* Al2 Ir1 Os1 in Fm-3m, #225: DFT (r2SCAN) formation energy from the elements -0.79 eV/atom
* Cu1 Ir4 Re3 in P-6m2, #187: DFT (r2SCAN) formation energy from the elements -0.15 eV/atom
* delafossite AgScO2 in R-3m: r²SCAN+rVV10 formation energy from the elements -2.53 eV/atom
* B1 F6 N1 O1 in Cm, #8: optB86b-vdW formation energy from the elements -1.59 eV/atom
* Au1 Ba1 Pb3 in Cmmm, #65: DFT (r2SCAN) formation energy from the elements -0.42 eV/atom
* Pb2TiSnO6 in I4mm: DFT (r2SCAN) formation energy from the elements -2.04 eV/atom
* Ca3 Cu1 N4 Zr2 in R3m, #160: r²SCAN+rVV10 formation energy from the elements -1.37 eV/atom
* CaSi2H4I2 in P3m1: rev-vdW-DF2 formation energy from the elements -0.48 eV/atom
* Ge1 Li1 Zn1 in F-43m, #216: DFT (r2SCAN) formation energy from the elements -0.16 eV/atom
* Ag1 Pt1 Y2 in Fm-3m, #225: DFT (r2SCAN) formation energy from the elements -0.81 eV/atom
* Bi2 Pb1 Po2 in P-3m1, #164: r²SCAN+rVV10 formation energy from the elements -0.18 eV/atom
* In3 Nb1 O6 in P312, #149: DFT (r2SCAN) formation energy from the elements -2.02 eV/atom
* S1 Se1 Ta1 in P6_3mc, #186: DFT-PBEsol formation energy from the elements -0.98 eV/atom
* Cl1 Cs2 Ge1 I3 in Imm2, #44: r²SCAN+rVV10 formation energy from the elements -1.33 eV/atom
* Ba1 Hg2 K1 Pb2 in P-6m2, #187: DFT-PBE formation energy from the elements -0.34 eV/atom
* Ga1 O3 Rh1 in R3m, #160: DFT (r2SCAN) formation energy from the elements -1.49 eV/atom
* Hg6In5 in P4/mmm: DFT (r2SCAN) formation energy from the elements 0.02 eV/atom
* Cs1 P2 Pd4 Si1 in P4/mmm, #123: DFT (r2SCAN) formation energy from the elements -0.54 eV/atom
* Li4 Mo1 O5 in I4, #79: DFT (r2SCAN) formation energy from the elements -2.27 eV/atom
* Ge2 Sm2 Tl1 in P4/mbm, #127: DFT (r2SCAN) formation energy from the elements -0.78 eV/atom
* Li1 N2 Pa1 in I4_1/amd, #141: optB86b-vdW formation energy from the elements -1.55 eV/atom
* As1 F6 K1 in R-3m, #166: r²SCAN+rVV10 formation energy from the elements -2.68 eV/atom
* Ca1 Ga1 Si1 in P6_3/mmc, #194: DFT (r2SCAN) formation energy from the elements -0.53 eV/atom
* Na3 O4 P1 in Pmn2_1, #31: DFT (r2SCAN) formation energy from the elements -2.36 eV/atom [observed: Na3 O4 P1 (P-421c): formation enthalpy -1917.4 kJ/mol (298 K)]
* YIrGa in Pnma: DFT (r2SCAN) formation energy from the elements -0.94 eV/atom
* Cl6 Cs2 Ge1 Pb1 in Pc, #7: DFT (r2SCAN) formation energy from the elements -1.64 eV/atom
* As4 Ba3 Pb6 S15 in R3m, #160: r²SCAN+rVV10 formation energy from the elements -0.91 eV/atom
* BaCu8As4 in I4/m: DFT (r2SCAN) formation energy from the elements -0.27 eV/atom
* Hf1 Mo4 Nb1 in F-43m, #216: DFT (r2SCAN) formation energy from the elements -0.06 eV/atom
* I1 O2 Ta1 in Cmcm, #63, without spin polarization: r²SCAN+rVV10 formation energy from the elements -2.32 eV/atom
* Ca1 O6 P2 in I4_1cd, #110, without spin polarization: DFT (r2SCAN) formation energy from the elements -2.68 eV/atom [observed: Ca1 O6 P2 (amorphous): formation enthalpy -587 kcal/mol (298 K, glassy)]
* wurtzite NH4F: r²SCAN+D3 formation energy from the elements -0.95 eV/atom [observed: formation enthalpy -463.96 kJ/mol (solid, 298 K)]